First-principles data

* BiMn2O2(PO4) (Pnma), at 300 K: r²SCAN+U median phonon lifetime (heat-carrying modes, minimum-κ direction) 12 ps
* orthorhombic B1 H1 Na2 O3 (Pnma, orthorhombic), temperature: 300 K: DFT (r2SCAN) median phonon lifetime (heat-carrying modes, minimum-κ direction) 1.5 ps
* monoclinic Ag1 C1 O3 (C2/c, monoclinic), temperature: 300 K: DFT (r2SCAN) κ-weighted median phonon lifetime for transport along the most conductive direction 5.1 ps
* monoclinic calcium nitride CaN (C2/m, monoclinic), temperature: 600 K: DFT (r2SCAN) median phonon scattering time for heat-carrying modes 2.0 ps
* AgNi(SO4)2 (P-1), at 300 K: r²SCAN+U median phonon lifetime (heat-carrying modes, minimum-κ direction) 2.8 ps
* orthorhombic uranyl dichloride (UO2Cl2) (Pnma, orthorhombic), temperature: 300 K: DFT (r2SCAN) κ-weighted median phonon lifetime for transport along the most conductive direction 6.8 ps
* triclinic Mo1 O5 S1 (P-1, triclinic), temperature: 300 K: r²SCAN+U median phonon lifetime (heat-carrying modes, minimum-κ direction) 9.0 ps